{"formula": "TiNb3Al2C2", "sg": "#156", "case": "biaxially strained by +2.4% in the (0001) plane", "xc": "r2SCAN meta-GGA", "density of states N(E) averaged over approximately E_F ± 0.2 eV [states/eV per atom]": 0.426}
{"formula": "HfZrCo6B", "sg": "#99", "xc": "DFT (PBE)", "density of states N(E) averaged over approximately E_F ± 0.2 eV [states/eV per atom]": 0.683, "spin polarization around the Fermi energy [%]": -63.81, "largest local spin magnetic moment μ_spin [μ_B]": 0.711}
{"formula": "ordered Hf0.25Zr0.25Ti0.5Si", "sg": "#47", "case": "pressurized to 20 GPa", "xc": "rSCAN", "density of states N(E) averaged over approximately E_F ± 0.2 eV [states/eV per atom]": 0.476}
{"formula": "face-centered cubic platinum", "experiment": "shear modulus 60.9 GPa (fcc, 298 K, annealed), Young's modulus 171 GPa (fcc, 293 K, static), C12 250.7 GPa (single crystal, 300 K), C44 76.5 GPa (single crystal, 300 K)", "xc": "DFT (PBE)", "density of states N(E) averaged over approximately E_F ± 0.2 eV [states/eV per atom]": 1.881, "average v_F [10⁵ m/s]": 4.051, "Hill-averaged shear modulus G_H [GPa]": 55.56, "polycrystalline Young's modulus (Hill) [GPa]": 155.2, "C12 [GPa]": 220.4, "C44 [GPa]": 65.23}